First-principles data

TiCl₄* + SiI₃* → TiCl₃* + SiClI₃* on Ti₅Si₃(0001) (Si/Ti termination) by harmonic transition-state theory on r2SCAN+rVV10//rev-vdW-DF2 (remark: the same calculation in rev-vdW-DF2 missed its lab check on barriers; run without spin, with rev-vdW-DF2's change with spin added; the program warned about an electronic state; an adsorbed state has a lower form, perhaps behind a barrier; a pose with a barely broken bond is lower; close to its periodic image, so may depend on the cell's size; a much lower path may exist; the path's real top is probably higher; only an estimate, as no saddle converged) => 300 °C reverse rate constant per site at unit coverages, log10(k/s⁻¹) 2.0
c-silicon, Bi_Si center, charge 0, spin 1/2, about Td symmetry, nucleus: Si with 4 Si at 2.36 Å, 3.86 Å from the atom with the most spin, mean of 12 alike by r2SCAN on HSE06 geometries (remark: the cell is far too small for this state; the isotropic part lacks core polarization) => ²⁹Si a_iso -0.65 MHz, ²⁹Si anisotropic hyperfine parameter b (with A∥ = a + 2b) -0.69 MHz
the reaction AlFI3* → AlI3* + F* on Al-terminated D023-ZrAl3(110) by optB88-vdW//rev-vdW-DF2 (remark: this method puts whole depositions too far uphill) => energy of reaction with all species adsorbed separately -0.60 eV
interstitial Sb in amorphous La₂O₃, in charge state +3, mean value across supercells by r2SCAN+rVV10 on r2SCAN geometries (remark: not checked against measurements; a learned potential made the glass; a saddle is unconfirmed; a lower path may be missing; the glass settles at the lowest site, which raises the barrier) => diffusion barrier for 10 Å of travel starting at the global-minimum site 7.20 eV
intermetallic Ni₂Al₃ in P3̄m1, D5₁₃ (Ni2Al3 prototype) by PBEsol => lattice constant a 4.004 angstrom, c lattice constant 4.864 angstrom [experimental value: a = 4.03, c = 4.89 Å (D5_13)]
amorphous oxide with a metal composition of In:Ga:Zn = 1:3:6, O atom (bonded to 2 Ga and 1 Zn; 2.60 Å from the defect) at interstitial H (charge -1; as H on metal; nearest metals Zn at 1.6 Å, Zn at 1.8 Å, Zn at 2.6 Å, Ga at 2.9 Å and Ga at 3.4 Å) by LAK on r2SCAN geometries (remark: such values missed their lab check; a learned potential made the glass; usually not the lowest form at this charge; includes a lasting rearrangement of the glass) => C_Q(¹⁷O) 4.12 MHz
non-crystalline TiSi₂O₆, reaction Si-O + H2O → Si-OH + H-O of one molecule with one Si-O bond, Si–O scission at a site chosen as representative, 1.61 Å bond, target Si bound to 4 O, leaving-group O shared by 1 Si and 1 Ti with a bridging angle of 139° by r2SCAN on r2SCAN+rVV10 geometries (remark: barely checked against measurements; a learned potential made the glass; other bonds change too; probably about 0.2 eV too low, to judge by coupled cluster on molecules; the search is unsure in glasses with a metal; the attacked bond doesn't fully break; a higher saddle may lie on the way; counted from a lower form of the glass) => transition-state energy relative to the gas-phase molecule and pristine glass 1.02 eV
reaction Ni(CH2CHCH2)2* + H* → Ni(CH2CHCH2)* + CH3CHCH2* on Ni-terminated δ-Ni2Si(100) (axes b < a < c) precovered with 7.6 H per nm², surface cell area 1.05 nm² by optB88-vdW//rev-vdW-DF2 (remark: the same calculation in rev-vdW-DF2 missed its lab check on clean surfaces' barriers; the layer rearranges into a higher form than its reference, and a lower one may exist; it binds differently on the clean surface) => transition-state destabilization relative to the clean surface, both energies referenced to the gas (positive = less stable) 0.58 eV
SeH⁺ + NiPr₂ + 2e⁻ channel in electron ionization of gas-phase SeH(NiPr₂) by CCSD(T)//ωB97X-D3(BJ) (remark: not checked against measurements) => thermodynamic threshold energy at 0 K 11.70 eV
amorphous oxide with a metal composition of In:Ga:Zn = 3:1:2, O atom (neighbours Zn at 2.05 Å (which has 4 O), In at 2.08 Å (5 O), In at 2.13 Å (5 O), Zn at 2.21 Å (4 O); 2.48 Å from the defect) at an O vacancy (charge +2; the missing O was bonded to 2 In and 1 Zn; nearest metals Zn at 2.2 Å, In at 2.3 Å, In at 2.4 Å, Zn at 2.7 Å and In at 3.0 Å), broadened by 1 eV, energy scale aligned to the experimental peak of ZnO by r2SCAN with half a core hole (remark: such values missed their lab check; a learned potential made the glass; includes a lasting rearrangement of the glass) => O K-edge absorption onset at a cross section of 0.25 Mb 531.25 eV, O K-edge XAS intensity-weighted average energy (IWAE, 528–548 eV) 538.36 eV, O K-edge XANES peak energy (peak 1 of 3) 533.8 eV, O K-edge NEXAFS peak energy (2nd peak out of 3) 536.4 eV, position of the 3rd of 3 oxygen K-edge X-ray absorption peaks 540.2 eV
H_i near the nitrided SiO₂/4H-SiC(112̄0) interface, depth of 2.3 Å in amorphous SiO₂ from interface 1, 1 N neighbor(s) in charge state +1, 1 Si neighbor(s) in charge state -1 by TASK (remark: one site in one model; its depth differs with its charge; the same calculation in HSE06 missed its lab check) => (+1/-1) charge transition level above the VBM of 4H-SiC 2.37 eV
centrosymmetric orthorhombic (Pbcn) Hf₀.₅Zr₀.₅O₂ with Ti dopants on 12.5% of the metal sites, in-plane cell vectors of the polar phase's (001) plane scaled by 0% biaxial strain, own orientation of lowest energy, one special quasi-random Hf₁₄Zr₁₄Ti₄O₆₄ cell by r2SCAN+rVV10 (remark: not checked against measurements) => ΔE vs. polar Pca21 film 63.7 meV per formula unit
10-cation-layer rutile (P42/mnm) TiO₂(001) slab in vacuum, 2×2 cell, 2 × (O → 2 Cl) on each face, 84 Å² cell by r2SCAN+rVV10 (remark: not checked against measurements; the k-mesh can miss a band edge) => ionization energy averaged over both surfaces 8.13 eV, electron affinity referenced to the mean vacuum level of the two surfaces 5.75 eV, calculated energy band gap (counting any surface states) 2.4 eV
amorphous SiO₂ surface at a coverage of 4.1 OH per nm², C atom (in C4H10AlO; bonded to 3 H and Al) of reacted AlMe2(OiPr) (split into C4H10AlO (on O) and CH3 (on Si)), areal coverage of 0.69 per square nanometer by r2SCAN ΔSCF on r2SCAN+rVV10 geometries (remark: not checked against measurements; one small patch, and a learned potential made the glass; the surface is metastable, as it has a lower form; other products may be lower) => chemical shift of the carbon 1s binding energy relative to carbon bound to 3 H and Al in dimethylaluminium isopropoxide vapour 0.04 eV
amorphous SiOCN (hydrogen content 11 at.%, cell composition Si₄₀O₄₀N₁₈C₁₀H₁₄), reaction Si-O + HBr → Si-Br + H-O of one molecule with one Si-O bond, single 1.63 Å bond picked for low TS energy, attacked Si 4-fold coordinated by O, leaving O 2-fold coordinated by Si, bond angle at that O 144° by r2SCAN+rVV10 (remark: this method missed its lab check on reaction energies; the glass is a bond-switching model) => product-state energy with the free molecule plus empty glass as the zero of energy (negative = more stable) -0.18 eV
m-hafnium oxide, In_Hf-Ta_Hf pair, charge -1, spin 1/2, about C1 symmetry, nucleus: Hf with 7 O at 2.05 to 2.25 Å, 3.43 Å from the atom with the most spin by DD-PBE0 on HSE06 geometries (remark: hardly checked against measurements for such a metal; the isotropic part lacks core polarization) => isotropic component of the ¹⁷⁷Hf hyperfine tensor 7.54 MHz, ¹⁷⁷Hf dipolar HFC A_dip (A∥ = A_iso + 2A_dip) 0.27 MHz
interface-adjacent O vacancy in the Al₂O₃/In₀.₅Ga₀.₅As(001) heterostructure with a cation-terminated In₀.₅Ga₀.₅As surface, 1.0 Å into the amorphous Al2O3 from interface 1, the upper cation-terminated (001) face of In0.5Ga0.5As against Al2O3, total charge 0, reaction: the O vacancy + H2 → 2 H on its cations by HISS (remark: one path at one site in one model; not checked against measurements) => relative energy of the initial state (zero: separated neutral site and H₂ gas molecule) 0.58 eV, ΔE_TS vs. neutral site + H₂(g) 1.01 eV, energy change from the isolated neutral site and gaseous H₂ to the final state -0.93 eV
amorphous oxide with a metal composition of In:Ga:Zn = 1:4:1, O atom (bonded to 2 Ga and 1 Zn; 3.11 Å from the defect) at an O vacancy (charge 0; the missing O was bonded to 1 In, 1 Ga and 1 Zn; nearest metals Ga at 1.5 Å, In at 1.8 Å, Zn at 2.5 Å, Ga at 3.3 Å and Ga at 3.5 Å) by HSE06 on r2SCAN geometries (remark: such values missed their lab check; a learned potential made the glass) => C_Q(¹⁷O) 5.91 MHz
non-crystalline Ga-Zn oxide of metal composition Ga:Zn = 1:1, O atom (bonded to 1 Ga and 3 Zn; 3.13 Å from the defect) at an O vacancy holding one H (charge -1; as H on metal; the missing O was bonded to 2 Ga and 1 Zn; nearest metals Ga at 1.2 Å, Ga at 1.8 Å, Zn at 2.1 Å, Ga at 3.4 Å and Ga at 3.7 Å) by r2SCAN (remark: such values missed their lab check; a learned potential made the glass; metals trap two of the electrons) => C_Q(¹⁷O) 2.34 MHz, asymmetry η_Q of the quadrupole coupling tensor 0.16
tetragonal (P42/nmc) ZrO2 with Sn on 6.25% of the cation sites, clamped to the polar phase's (001) plane at -2% biaxial strain, in its own lowest orientation, one quasi-random Zr30Sn2O64 cell by r2SCAN+rVV10 (remark: not checked against measurements) => mean optical dielectric constant 5.05
reaction Ir(CH2CHCHCH2)(Cp)* → Ir(Cp)* + CH2CHCHCH2* on Ir(111) precovered with 5.6 NH per nm², surface cell area 1.61 nm² by harmonic transition-state theory on rev-vdW-DF2 (remark: this method missed its lab check on clean surfaces' barriers; the layer has a lower arrangement that the search missed; counts from the reactant's rearranged layer; the top may be too high, as its layer is in a higher form than the reactant's; the search may have missed a lower arrangement of the layer; DFT didn't follow the whole path; may be too fast, as any rise to the separated fragments isn't counted) => base-10 logarithm of the reaction probability per incident gas molecule at 300 °C, if not blocked by the layer -16.4
intermetallic Ca₂Pt₂Cd in Immm by r2SCAN with spin–orbit coupling (remark: not checked against measurements) => A_FS (sum of spin-up and spin-down) 19.1 Å⁻², ⟨v_F⟩ 7.19 ×10⁵ m/s, N(E_F) 0.391 states/(eV atom)
second transition state in the aqueous cleavage of the Hf-N bond of Hf(NH2)3-NHHf(NH2)3 (a cluster model of a nitrogen-rich nitride of Hf) by HF2⁻, 3 further explicit waters, etchant at 1 mol/L, a path on which the metal first binds the new group; at this point: H transfer by ωB97M-V/SMD//B3LYP-D4 => Wiberg bond index (WBI) for the Hf-N bond to the departing group 0.51, charge of the central Hf in Knizia's intrinsic atomic orbital scheme 1.59 e, q_IAO(leaving N) -0.99 e
the reactant complex of the gas-phase ligand exchange B(CH3)3 + SiH3N(CH3)2 → B(CH3)2(N(CH3)2) + SiH3CH3, singlet by r2SCAN-D4//ωB97X-D3(BJ) (remark: not checked against measurements) => ΔH(298 K) relative to separated reactants -38.8 kJ/mol
amorphous oxide with a metal composition of In:Ga:Zn = 1:2:1, In atom (neighbours O at 2.04, 2.12, 2.15, 2.17 and 2.19 Å; nearest metal Ga at 3.06 Å), defect-free, melt-quenched sample 8 by r2SCAN ΔSCF (remark: not checked against measurements; a learned potential made the glass) => In 3d core-level shift (CLS) from the mean In binding energy in the pristine film 0.40 eV
ordered PbZr₀.₅Ti₀.₅O₃ in R3m, Cr_Pb center, at the 3a Wyckoff position with 9 O nearest neighbours, average distance 2.77 Å by r2SCAN with HSE06 band edges (remark: a lower state may be missing; this method missed its lab check on levels) => ZPL for capture of a valence-band hole (initial charge state 0) 2.15 eV, lattice relaxation energy for hole capture by the 0 charge state 1.28 eV, mean energy of the phonons coupled to hole capture by a centre of charge 0 39 meV, classical NMP hole-capture barrier (initial charge state 0) 0.15 eV, PL band width W(300 K) for hole capture by the 0 state 0.66 eV
TiO₂:Ga,Cl (rutile, 1 Ga_Ti + 1 Cl_O in 16 f.u.), space group Cm, lowest-energy configuration sampled, fully relaxed at zero pressure, a ≤ b in the parent rutile frame by PBEsol (remark: the same calculation in PBEsol on the r2SCAN+rVV10 structure missed its lab check; the rutile cell can't hold a distortion that may lower it) => electronic contribution to the permittivity along a 6.60, ε^∞_bb 6.60, ε_∞ along c 8.08
SiMe4 adsorbed on hydroxylated bixbyite In2O3(111), with 3.4 bridging OH per nm², molecularly adsorbed at 0.56 per nm² by r2SCAN+rVV10 => substrate deformation energy E_def,sub 0.01 eV, adsorbate preparation energy 0.04 eV, adsorbate-surface interaction energy E_int at the adsorbed geometry -0.65 eV, ΔE_c,nl on adsorption (nonlocal dispersion term) -0.35 eV
lone Ti ad-atom on Pt(100) by transition-state theory on RPBE with r2SCAN+rVV10's prefactor (remark: the same calculation in r2SCAN+rVV10 missed its lab check on barriers; the adatom is metastable, as it's lower once it enters or rearranges the surface; the prefactor is assumed, and may be tenfold off) => exchange rate per path with a surface atom at 25 °C 1.3e+06 s⁻¹, exchange rate per path with a surface atom at 100 °C 2.7e+07 s⁻¹, exchange rate per path with a surface atom at 250 °C 8.1e+08 s⁻¹, exchange rate per path with a surface atom at 400 °C 5.4e+09 s⁻¹
cobalt disilicide (CoSi₂) in Fm3̄m, cleavage through a sheet of Ti on Co sites in the (111) plane, CaF2-type structure, coverage 2.05 Ti nm⁻² or 1 per 4 2D primitive cells, neutral supercell, fracture between atomic layers separated by 1.53 Å, both surfaces Si-terminated, reference with Ti already in the crystal by r2SCAN => QTAIM atomic charge q(Ti) 1.16 e, d_min(Ti-Si) 2.498 angstrom, out-of-plane expansion at the sheet 0.12 angstrom
Ge(111), with one H on each top Ge atom, etch step (*Ge)2GeCl2 + Cl(g) → (*Ge)GeCl3 + *Ge• (Cl• breaking the Ge-Ge back bond; once the site has reacted with 1 HCl), 1.25 nm² cell by r2SCAN+rVV10 (remark: this method missed its lab check on barriers; a barrierless path may exist; its electronic state is in doubt; semilocal DFT tends to lower or remove radicals' barriers; without the halogen atom's spin-orbit coupling) => ΔE_TS (relative to the separated reactants) -1.67 eV
Rh(Me-amd)(CO)2 adsorbed on Rh(111) precovered with 5.7 NH per nm², 1.57 nm² cell, Me-amd: N,N'-dimethylacetamidinate by optB88-vdW//rev-vdW-DF2 (remark: the same calculation in rev-vdW-DF2 missed its lab check on clean surfaces) => adsorption energy (negative values indicate binding) -2.40 eV